Simulation summary

SbTe (P-3m1), Mn_Sb (site 1 of 3), 1-in-18 replacement
functional: rVV10
remark: doubtful: the moment doesn't fit the electron count, so bands are partly filled on this k-mesh
net spin moment of the cell: 4.222 μB
largest spin moment on one atom: 4.015 μB

Mg2Zn4Se2S3Te (Cm)
functional: r²SCANh
remark: doubtful: it includes the strain energy of another functional's geometry
energy of mixing from Mg2Zn4Se5Te and Mg2Zn4S5Te in the Cm structure: -1.945 meV/atom

Ba2Bi2Se5 (P-3m1), neutral Se vacancy (next to 3 Bi), 36-atom cell, from the pure elements
functional: HSE06+D3(BJ)
remark: doubtful: it includes the strain energy of another functional's geometry
formation energy: 2.3 eV

Al4CoRu3, film with its surfaces parallel to the (100) planes, ~8 Å slab cut parallel to {110} of the cubic parent structure, with Ni occupying the outermost Al sites
functional: DFT (r2SCAN)
remark: doubtful
work function: 4.8 eV

Br3LiSn(010) surface (P21/m), 8.6 Å thick film
functional: MS2
electron affinity: 3.1 eV

AlCu7 (Fm-3m), Pb_Al, 1-in-4 replacement
functional: PET-OMAD-S (machine-learned potential)
substitution energy: 2.0 eV

BiLaO6Ru2 (R3), neutral V_Ru (site 2 of 2), simulation box of 30 atoms
functional: DFT-PBEsol
remark: doubtful: the average over energy may be far from the value at the Fermi level itself, and can even change the other way
density of states within about 0.4 eV of the Fermi level: 0.698 states/eV per atom

Au8In(100) surface (C2/m), 17.2 Å thick film
functional: DFT (r2SCAN)
surface energy: 1.0 J/m²